DFT results

compound, space group, case, theory, remark, result
RhSi (rhodium silicide), Pnma, "solute Sn atoms, element-rich limits at μi = μi(pure element) or where a vacancy formation energy reaches zero, other compounds neglected", PBEsol on r2SCAN geometries, the same calculation in r2SCAN missed its lab check, "equilibrium activation energy Q for diffusion via Si vacancies in the Rh-rich limit, measured from its lowest-energy site 2.62 eV; equilibrium Ea for Si-vacancy-assisted diffusion from the ground-state site, Si-rich 4.39 eV"
NbSi2 (niobium disilicide), P6222, "solute La atoms, element-rich limits at μi = μi(pure element) or where a vacancy formation energy reaches zero, other compounds neglected", PBEsol on r2SCAN geometries, the same calculation in r2SCAN missed its lab check, "equilibrium activation energy Q for diffusion via Si vacancies in the Nb-rich limit, measured from its lowest-energy site 1.58 eV; equilibrium Ea for Si-vacancy-assisted diffusion from the ground-state site, Si-rich 4.82 eV"
IrSi (iridium monosilicide), Pnma, "solute Cu atoms, element-rich limits at μi = μi(pure element) or where a vacancy formation energy reaches zero, other compounds neglected", optB86b-vdW on r2SCAN geometries, the same calculation in r2SCAN missed its lab check, "equilibrium activation energy Q for diffusion via Si vacancies in the Ir-rich limit, measured from its lowest-energy site 3.19 eV; equilibrium Ea for Si-vacancy-assisted diffusion from the ground-state site, Si-rich 7.08 eV"
RuSi (ruthenium monosilicide), Pm-3m, "solute Cr atoms, element-rich limits at μi = μi(pure element) or where a vacancy formation energy reaches zero, other compounds neglected", optB86b-vdW on r2SCAN geometries, the same calculation in r2SCAN missed its lab check, "equilibrium activation energy Q for diffusion via Si vacancies in the Ru-rich limit, measured from its lowest-energy site 3.77 eV; equilibrium Ea for Si-vacancy-assisted diffusion from the ground-state site, Si-rich 5.58 eV"